DFT results

CrCl(g) + e⁻ → Cr⁻(g) + Cl(g) | PBE0-D3(BJ)//ωB97X-D3(BJ) (remark: not checked against measurements) | thermochemical threshold Eth(0 K) 3.44 eV
symmetric [1-210] tilt GB on the (20-23) plane in hcp Ti | RPBE (remark: not checked against measurements) | separation energy 2.97 J m⁻²
gaseous ZrCl(NH2)3, name: triamidochlorozirconium | PBE0-D3(BJ)//ωB97X-D3(BJ) (remark: not checked against measurements) | vertical ionization potential 9.14 eV | adiabatic IP 8.47 eV
aqueous Si(OH)₂F-OSi(OH)₃ + H₃PO₄ + H₃O⁺ reaction (Si–O cleavage, SiO₂ cluster model), 3 more waters included explicitly, 1 mol dm⁻³ etchant with its components already associated, proceeds associatively | r²SCAN-D4/SMD//B3LYP-D4 (remark: this method missed its lab check) | maximum Gibbs energy rise from the reactants or any minimum to a later transition state at 25 °C 50.8 kJ/mol | log10 of the Eyring rate constant per bond (s⁻¹) at 25 °C and 1 M preassociated etchant 3.9
first intermediate in the aqueous cleavage of the Si-Si bond of SiH2(OH)-SiH3 (a cluster model of silicon) by HF, 3 further explicit waters, etchant at 1 mol/L, associative path; at this point: adduct | B3LYP-D4/C-PCM | interatomic distance r(Si-Si) for the bond to the departing group 2.361 Å | length of the new Si-F bond 1.888 Å | angle between the newly formed bond and the leaving-group bond 85 deg
a bilayer of WSSe (Se-W-S from the bottom) on MoSSe (S-Mo-Se from the bottom) in AbA AcA stacking, sites lettered from the bottom, anions in capitals, strained to a common lattice | HSE06-D3(BJ) on r²SCAN+rVV10 geometries (remark: not checked against measurements) | Δφ (electrostatic potential in vacuum, above minus below) 46.7 mV
the reaction Ti(CH3CH(CH3)O)4* → Ti(CH3CH(CH3)O)3(CH3C(CH3)O)* + H* on N/Ti-terminated TiN(100) | RPBE//rev-vdW-DF2 (remark: this method puts whole depositions too far uphill) | reaction energy with each species adsorbed separately 1.51 eV
the reaction NbH2(Cp)* → NbH2* + (Cp)* on Si-terminated NbSi2(10-12) | optB88-vdW//rev-vdW-DF2 (remark: the same calculation in rev-vdW-DF2 missed its lab check; the surface itself rearranges; the path may rise further; only an estimate, as no saddle converged; further bonds break past the saddle) | energy barrier for the surface reaction from the adsorbed initial state 3.21 eV
gas-phase reaction Si(CH3)3(OC(CF3)(CHC(CF3)(O))) → Hhfac + Si(CH2)(CH3)2, Hhfac: hexafluoroacetylacetone (enol) | rev-vdW-DF2//ωB97M-V (remark: the same calculation in ωB97M-V missed its lab check on main-group barriers; the saddle lies below the separated products) | enthalpy of activation at 298 K for a single step 259.1 kJ/mol
loss of one H atom from adsorbed CHNC to the Co(0001) surface, leaving CNC* and H* | optB88-vdW//rev-vdW-DF2 (remark: the same calculation in rev-vdW-DF2 missed its lab check) | energy barrier for the surface reaction from the adsorbed initial state 0.70 eV
α-cristobalite SiO2(101) with 4.9 single silanols per nm², surface O atom (bonded to H and Si, and to Hf of the adsorbate; donating an H bond to N; level with the adsorbate-free surface's top heavy atom) beside the adsorbed product of the step O-Hf(C5H5)(NMe2)2* + O3 → O-Hf(NMe2)2(C5H5O3)* (earlier: HfCp(NMe2)3 binds at O-H and loses NMe2 as HNMe2), coverage 0.61 per nm² | r²SCAN ΔSCF on r²SCAN+rVV10 geometries (remark: its lab check passed, but had no case like this; the product may have lower forms) | BE(O 1s) relative to E_vac of the surface prior to adsorption (single-line experimental calibration) 538.65 eV | O 1s core-level shift with respect to the substrate line 0.67 eV | initial-state contribution to the substrate-referenced oxygen 1s binding-energy shift 0.76 eV | final-state term of ΔEB(O 1s) relative to the substrate peak -0.09 eV
additional iridium atom in the amorphous NbN matrix, relaxed from the largest voids, site-averaged | PBEsol on r²SCAN geometries (remark: not checked against measurements; a learned potential made the glass; the glass settled further at some sites) | insertion energy relative to bulk Ir 0.57 eV
the reaction Ti(CH3CH(CH3)O)3(CH3C(CH3)O)* → Ti(CH3CH(CH3)O)3* + CH3C(CH3)O* on Si-terminated C49-TiSi2(021) (axes a < c < b) | harmonic transition-state theory on r²SCAN+rVV10//rev-vdW-DF2 (remark: the same calculation in rev-vdW-DF2 missed its lab check on barriers; the surface itself rearranges; the barrier may be too low, as DFT didn't follow the whole path) | log10 kb (s⁻¹ per site, unit coverages) at 300 °C -0.2
a-Si₃N₄ with 4.3 NH₂/nm² and 4.3 NH/nm², etch step (*N)2SiF2 + HF(g) + HF(g) → (*N)SiF3 + *NH + HF(g) (HF breaking the Si-N back bond, with a second HF as the proton's relay; once the site has reacted with 1 HF), Si site with initial bond lengths Si-F 1.59, 1.61 Å and Si-N 1.73, 1.75 Å, breaking the 1.73 Å bond, 1.16 nm² cell | HSE06-D3(BJ)//r²SCAN+rVV10 (remark: its edge-sharing tetrahedra may be unusually reactive; one patch of a glass that a learned potential made; one site of one small amorphous model; the surface is metastable, as it has a lower form) | calculated HOMO–LUMO gap of the thin slab after the step (including surface states, any gaseous product removed) 4.72 eV | highest occupied orbital energy ε_HOMO of the slab relative to E_vac (post-step, any volatile product removed) -5.57 eV | vacuum-aligned lowest unoccupied level of the product slab, free of gaseous products -0.85 eV
N dangling bond (backed by three Ga) near the interface of Al2SiO5 on GaN(0001), 1.1 Å into the GaN from interface 2, the N face, (000-1), of GaN against Al2SiO5, total charge +1, reaction: among the atoms of N-H + H on an anion, a step that breaks N-H, Al-O, O-H, O-Al, Al-O and Al-O and forms N-H, Al-O, O-Al, Al-O, O-Al and O-H | DFT (r2SCAN) (remark: one path at one site in one model; an end point may not be fully relaxed; the path dips below its start; not checked against measurements) | reaction energy ΔEr (EFS − EIS) -1.89 eV
gas-phase dissociation thd⁻ → (CH3)3CCCHC(O)C(CH3)3 + O⁻, parent molecule: the neutral radical of the 2,2,6,6-tetramethyl-3,5-heptanedionato ligand | ωB97M-V//ωB97X-D3(BJ) (remark: not checked against measurements) | 0 K dissociation energy 6.75 eV
Ru(0001), with a quarter layer of O in hcp hollows (2×2), I atom (bonded to Hf, and to 3 Ru of the surface; one of 2 alike) of intact adsorbed HfI4, coverage 0.99 per nm² | PBEsol ΔSCF on r²SCAN+rVV10 geometries (remark: its lab check passed, but had no case like this; partly dissociated, with a bond stretched by over 18%; a bond of the surface opens) | EB(I 3d5/2) (EF = 0, calibrated to one experimental line) 620.08 eV
intermediate of the gas-phase protolysis Pt(CH3)3Cp + HCl → Pt(CH3)2CpCl + CH4, on the singlet surface, old Pt-C bond retained and new H-C bond formed, other reacting bonds absent | ωB97X-D3(BJ) | H-C bond distance (bond that forms during the reaction) 1.17 Å | bond order (Mayer) of the H–C bond formed on going from reactants to products 0.69
gas-phase dissociation SnMe3(O2CH) → SnMe3 + O2CH | ωB97M-V//ωB97X-D3(BJ) (remark: not checked against measurements) | BDE at 0 K 4.32 eV
perovskite modification of SrTiO₃, single-domain (111) film, -0.5% epitaxial strain, P-1 phase, pseudocubic setting a ≤ b ≤ c, T = 0 K, fixed strain | DFT (LDA) (remark: the same calculation in r2SCAN+rVV10 missed its lab check; functionals disagree over twofold along one direction; functionals disagree on whether it's polar; omits the quantum motion that keeps real SrTiO3 non-polar) | smallest principal component of the static permittivity tensor 312 | principal static dielectric constant ε2 (ε1 ≤ ε2 ≤ ε3) 436 | max. principal static k-value 510
NO adsorbed on 4H-SiC(0001) with monolayer H termination of the top Si atoms, coverage 1.02 per nm², reacted: NOH (with H from the surface, on Si) | ωB97M-V//r²SCAN+rVV10 (remark: not checked against measurements; other products may be lower) | adsorption energy of the reacted state relative to the gas-phase molecule (negative if exothermic) -1.15 eV
amorphous In-Ga-Zn oxide (In:Ga:Zn = 1:1:4), O atom (neighbours Ga at 1.82 Å (which has 4 O), Zn at 1.98 Å (4 O), Zn at 1.99 Å (4 O); 2.93 Å from the defect) at an O vacancy holding one H (charge -1; as H on metal; the missing O was bonded to 1 In, 1 Ga and 2 Zn; nearest metals Zn at 1.6 Å, In at 1.6 Å, Zn at 2.1 Å, Zn at 2.4 Å and Ga at 2.9 Å) | HSE06 ΔSCF on r²SCAN geometries (remark: not checked against measurements; a learned potential made the glass; it may ionize in a larger cell; metals trap two of the electrons, and in HSE06 such forms are almost never as stable as charge +1; without the cell's charged background, about 0.2 eV higher per unit of positive charge) | O 1s BE shift vs. mean O BE of the defect-free film 0.20 eV
hydroxyl-terminated α-Al₂O₃(0001) at a bridging OH coverage of 15.3 nm⁻², C atom (bonded to 2 H, and to O of the surface) of intact adsorbed CH2, θ = 0.73 nm⁻² | r²SCAN on r²SCAN+rVV10 geometries (remark: at best metastable, as a reacted form is lower) | Bader atomic charge q(C) in the electronic ground state -0.03 e | Q_Bader of C (final state, incl. core-hole charge) -0.60 e | Bader electrons gained by the adsorbate upon core-hole creation (overestimates the charge transfer) 0.59
amorphous HfO₂ with 6.7 OH/nm², reaction O-[C6H11]* + HfCl4 → O-HfCl3* + [C6H11]Cl at a full inhibitor layer of 3-hexyne (bound by hexyne + H* → C6H11*; 2.5 per nm²), lateral cell area: 1.19 nm² | rev-vdW-DF2//r²SCAN+rVV10 (remark: not checked against measurements; one patch of a glass that a learned potential made; the separated products may be too high) | reaction energy from the separated reactants to the separated products -0.32 eV